Simulation summary

crystal	space group	method	result
lithium metastannate	C2/m, no. 12	HSE06	theoretical smallest valence-to-conduction band separation at the same k-point 5.25 eV
TlAsO3	P-31m, no. 162	HSE06	theoretical smallest valence-to-conduction band separation at the same k-point 4.52 eV; mass density 5.12 g/cm3; energy above the convex hull of competing phases -38 meV/atom
MgAl2GeAs4	I-42m	r2SCAN+rVV10	theoretical smallest valence-to-conduction band separation at the same k-point 1.78 eV
HfTi2S6	C2/m, no. 12	HSE06	theoretical smallest valence-to-conduction band separation at the same k-point 1.24 eV
bismuth tungsten oxide	I-42m, no. 121	HSE06	theoretical smallest valence-to-conduction band separation at the same k-point 4.10 eV
CaIn2SnO6	R3, no. 146	HSE06	theoretical smallest valence-to-conduction band separation at the same k-point 3.54 eV; mass density 6.27 g/cm3; energy above the convex hull of competing phases 29 meV/atom
LiThCuP2	P3m1, no. 156	r²SCAN	theoretical smallest valence-to-conduction band separation at the same k-point 1.17 eV
VSbO5	Cmcm, no. 63	HSE06	theoretical smallest valence-to-conduction band separation at the same k-point 3.33 eV